hexagonal gadolinium(III) chloride, (0001) face, 4.1 Å film; PBE; surface energy γ: 0.0 J/m2
Ga₄TeSe₂S [P3m1], Sb on the Se site (Sb_Se) (site 1 of 2), 1 in 8; PBE+D3(BJ); energy of substitution: 1.9 eV
AgRu [P-6m2], (11-20) face, 4.0 Å film; RPBE; work function φ: 4.2 eV
MnGaAlSe₄ [R3m]; PBE+D3(BJ); net magnetic moment μ: 0.6 μB/atom
Ga₄AlAs₅ [Cm], (11-20) face, 4.0 Å film; HSE06@PBE; electron affinity: 3.4 eV
Sn₂SeTe [C2/m]; PET-OMat-S (machine-learned potential); mean atomic volume: 30 Å³/atom
alpha-quartz beryllium fluoride, O on the F site (O_F), 1 in 18; r2SCAN; net μ_spin per cell: 1 μB; maximum local spin moment: 0.747 μB
TaSiAs [P4/nmm], neutral Si vacancy, 24-atom cell, from the pure elements; PET-OMAD-S (machine-learned potential); formation energy E_f: 1.9 eV
Li2Sn5 [P4/mbm], (100) surface, 10.2 Å film; r2SCAN (remark: doubtful: it includes the strain energy of another functional's geometry); surface energy γ: 0.5 J/m2
GeSiO₄ [I4₁md], (110) face, 8.6 Å film; HSE06; computed electronic band gap: 5.0 eV
Fe2Co3Pt3 [P-4m2]; PBE; DOS within ~0.4 eV of EF: 0.879 states/eV per atom; spin polarization near the Fermi level: -43.88 %; maximum local spin moment: 2.959 μB
TiVGe₄ [F222], (110) face, 8.5 Å film; r2SCAN; net magnetic moment μ: 0.2 μB/atom
Sc₃Ga₂N₅ [C2/m], (100) face, 13.5 Å film; r2SCAN; electron affinity: 3.3 eV
LaPd₂As₂ [I4/mmm], (100) face, 12.7 Å film; LDA; nearest-neighbor distance averaged over all atoms: 2.597 angstrom; slab thickness d between the centres of the outermost atoms: 11.02 angstrom; minimum atomic pair distance r_min: 2.434 angstrom
MnNiS₂ [R-3m]; PET-OMat-S (machine-learned potential); elastic constant C44: 43.09 GPa; ν_VRH: 0.292; aggregate compressional wave velocity VP: 5.188 km/s; transverse wave speed cT in a polycrystalline solid: 2.814 km/s; ΘD (elastic): 383.1 K
Ga8Se5S3, sheet; PBE (remark: doubtful); ionization potential: 5.9 eV
RuCuAl₄ [R-3m], (11-20) face, 6.1 Å film; PBE (remark: doubtful: it includes the strain energy of another functional's geometry); surface energy γ: 1.5 J/m2
Al₄P₂AsSb [R3m]; WC; computed energy of the lowest unoccupied state relative to the highest occupied state: 0.192 eV
Cs₂LiGaH₅F [Cm]; PBE; mean atomic volume: 18 Å³/atom
PtSTe [P3m1], (11-20) surface, 3.8 Å film; r2SCAN; electron affinity: 4.1 eV
Ba₅CdO₆ [Pmmm]; PBE+D3; mean atomic volume: 20 Å³/atom
InBP₂ [P3m1]; PBEsol; lowest zone-center optical phonon frequency (negative if imaginary): 69.49 cm⁻¹
NaLiGe₂Ta₂O₁₀ [C2]; PBEsol (remark: doubtful: the cell and its end members may not have kept one structure); energy of mixing ΔE_mix (reference states: NaGeTaO₅ and LiGeTaO₅, both in space group C2/c): 16.45 meV atom⁻¹
tetragonal tungstic oxide [P4/ncc], N on the O site (N_O) (next to 1 W), 4.17% N; r2SCANh (remark: doubtful: the cells may differ in a second way, such as a distortion that only some of them made, so their differences needn't come from the stated change); computed widest DOS gap near the Fermi level EF: 0.788 eV; maximum local spin moment: 0.484 μB [expt.: undoped WO3 (P21/c): band gap 2.6 eV (bulk)]
Ge₄SnSiN₈ [P1]; LDA (remark: doubtful: it includes the strain energy of another functional's geometry); energy of mixing ΔE_mix (reference states: Ge₂SiN₄ and Ge₂SnN₄, both in space group Cc): 4.365 meV atom⁻¹
Ta₄N₅ [I4/m], neutral N interstitial (Nᵢ), 36-atom cell; LDA; DOS within ~0.4 eV of EF: 0.172 states/eV per atom
MnP-type molybdenum monoarsenide, (100) face, 9.1 Å film; PET-MAD-S 1.6 (machine-learned potential); surface energy γ: 2.3 J/m2
Li₂Ga₂SiGe [P-4m2]; PET-OMat-S (machine-learned potential); ΘD (elastic): 405.1 K
Pd₄Se [P-42₁c], (001) face, 5.6 Å film; PBEsol; surface energy γ: 1.3 J/m2
C15 yttrium dialuminide, La on the Y site (La_Y), 1 in 8; MACE-MPA-0 (machine-learned potential); energy of substitution: 0.2 eV
face-centered cubic cobalt, (001) face, 3.5 Å film; MEAM (force field); surface energy γ: 2.0 J/m2 [expt.: Co (Fm-3m): mean surface energy 2.282 J/m² (high temperature, near melting point)]
BeNi [R-3m]; PBE; ρ0λ along c: 6.709 10⁻¹⁶ Ω m²